At the r2SCAN level, the point defect Cl_C in antifluorite Mg₂C (1 in 16) (remark: doubtful) shows a substitution energy of 1.91 eV.
According to optB88-vdW, the (1 1 0) RhPt₂Al₃ surface [P4/mmm] (6.2 Å film) has a workfunction of 4.83 eV.
According to PBEsol, the (0 0 1) Ni₈Ga₂Sb surface [C2/m] (16.4 Å film) has a calculated E_gap of 0.00 eV.
At the LDA level, the (1 1 0) MnCoPtGa surface [F4̄3m] (4.2 Å film) shows an average DOS within approximately ±0.2 eV of the Fermi level of 0.754 states/eV per atom, a DOS spin polarization near E_F of -16.98 % and a largest single-site spin moment (m_max) of 3.835 Bohr magnetons.
According to PET-OMat-S (machine-learned potential), Ga substituting for Ge in Zn2GeO4 [I41/amd] (1 in 4) has a substitution energy of 1.07 eV.
At the PBEsol level, AgInSeSO₈ [Cm] shows a Debye temperature from elastic constants of 260.8 K.
At the LDA level, a neutral Mo vacancy (next to 5 S and 1 Se) in NbMo3S7Se [Cm] (24-atom cell, from the pure elements) (remark: doubtful: it includes the strain energy of another functional's geometry) shows a formation enthalpy of 6.17 eV.
At the PBEsol+DMFT level, the point defect Si_Fe (next to 8 Fe) in D03 Fe₃Ga (8.33% Si) shows a maximum dynamically screened moment of a d shell in the paramagnetic state of 2.282 Bohr magnetons and a largest instantaneous d-shell magnetic moment of 2.580 Bohr magnetons.
According to vdW-DF2, the point defect Co_Fe in FeRhNi₆ [P4/mmm] (1 in 4) has an average DOS within approximately ±0.4 eV of the Fermi level of 1.398 states/eV per atom, a DOS spin polarization near E_F of -43.20 %, a net spin magnetic moment per cell of 27.54 Bohr magnetons and a largest single-site spin moment (m_max) of 2.759 Bohr magnetons.
At the r2SCAN level, Nb2MoRu [P4/mmm] shows an average DOS within approximately ±0.4 eV of the Fermi level of 0.487 states/eV per atom.
At the PBEsol level, CaSnGe3O9 [C2] shows a volume of 12.9 A^3/atom.
According to optPBE-vdW, the point defect Ag_Hg in ordered Hg₀.₂₅Zn₀.₇₅Se [P3m1] (1 in 4) (remark: doubtful: it includes the strain energy of another functional's geometry) has a substitution energy of 0.26 eV.
At the HSE06 level, the (1 0 0) Mg₃La₂Pd₂ surface [C2/m] (4.8 Å film) shows a calculated E_gap of 0.00 eV.
According to r2SCAN, ordered Zr₀.₅Ti₀.₅Ge₀.₅Si₁.₅ [C2] has an E_form of -0.46 eV/atom.
At the r²SCAN+rVV10 level, Pb4SSe3 [Pmm2] shows a length of lattice vector a of 4.302 Å, a lattice parameter b of 8.608 Å and a c of 6.118 Å.
At the MS-B86bl level, the point defect v_Mg[0] (next to 9 Mg and 3 Ni) in Mg₅Ni [P6̄2m] (36-atom cell, Ni-rich) (remark: doubtful: it includes the strain energy of another functional's geometry) shows a formation enthalpy of 1.05 eV.